compound	case	functional	mean La–F bond distance [Å]	average lanthanum–water bond length [Å]	n_HB donated to outer-shell waters	no. of H-bonds accepted from outer H₂O
[LaF6(H2O)]³⁻(aq)	capped trigonal prismatic, singlet	B3LYP-D4/C-PCM with 12 explicit outer waters	2.443	2.751	2	11